Simulation summary

With r²SCAN, we obtain for the Co-Ga compound Co$_{7}$Ga$_{3}$ in C2/m, monoclinic a volume of 11.6 Å³/atom.
Calculations on a (001) film of Ca2In2Bi3 (about 10 Å thick ({0001} on the underlying hexagonal axes), with Ga for the outermost In) with HSE (remark: doubtful) yield a work function of 4.40 eV.
With GGA-PBEsol, we obtain for a neutral Ti-on-In antisite defect in Ti-Ir-In compound Ti$_{2}$Ir$_{2}$In in P4/mbm, tetragonal (30-atom cell, from the pure elements) a formation energy of -0.06 eV.
With SOGGA11, we obtain for Al substituting for Ge in Ni5CuGe2 in Pbam (1 in 8) a density of states within about 0.4 eV of the Fermi level of 0.493 states/eV per atom.
With GGA-PBEsol, we obtain for the neutral Pt vacancy in Pt-Ag-Ga compound Pt$_{2}$AgGa$_{2}$ in P4/mbm, tetragonal (30-atom cell, from the pure elements) a formation energy of 1.56 eV.
Calculations on the neutral Co vacancy in Ta-Ru-Co compound Ta$_{2}$Ru$_{5}$Co in P4/mmm, tetragonal (32-atom cell) with GGA-PBEsol yield a density of states within about 0.4 eV of the Fermi level of 1.133 states/eV per atom.
With rVV10, we obtain for Ni$_{2}$CuTeS$_{5}$ in Cm, monoclinic a density of states within about 0.4 eV of the Fermi level of 0.605 states/eV per atom.
With HSE, we obtain for the (010) surface of MgCd3Te4 in Cm (9.2 Å film) an electron affinity of 3.40 eV.
With GGA-PBEsol, we obtain for a (1 1 0) slab of Sc$_{5}$As$_{4}$Se in I4/m, tetragonal (18.1 Å film) a surface energy of 1.26 J/m2.
With r²SCAN, we obtain for In$_{6}$GaN$_{2}$As$_{5}$ in Cm, monoclinic a lattice constant a of 7.009 Å, a lattice constant b of 4.046 Å and a lattice constant c of 23.52 Å.
Calculations on a 2D form of ZrSHCl in R3m, rhombohedral (1 layer) with LDA (remark: doubtful) yield an electron affinity of 4.83 eV.
Calculations on substitutional N on the S site in copper manganese sulfide (CuMn$_{2}$S$_{4}$) in Fd$\bar{3}$m, cubic (6.25% N) with GAM yield a density of states within about 0.4 eV of the Fermi level of 0.439 states/eV per atom, a spin polarisation near the Fermi level of 39.25 %, a net spin moment of the cell of 26.39 μB and a largest spin moment on one atom of 3.479 μB.
With SevenNet-l3i5 (machine-learned potential), we obtain for substitutional Lu on the La site in La-Au-Ga-Al compound La$_{2}$Au$_{3}$GaAl$_{4}$ in C222, orthorhombic (1 in 6) a substitution energy of 0.78 eV.
With GGA-PBEsol, we obtain for Ba3LaO4 in C2/m a volume of 19.3 Å³/atom.
With LDA, we obtain for a (0 1 0) slab of Si$_{3}$Ge$_{2}$Sn in Cm, monoclinic (4.0 Å film, hydrogen-capped) an electron affinity of 3.01 eV.
With HSE, we obtain for a neutral Zr vacancy in a sheet of ZrTe3 (32-atom cell) (remark: doubtful) a work function of 5.13 eV.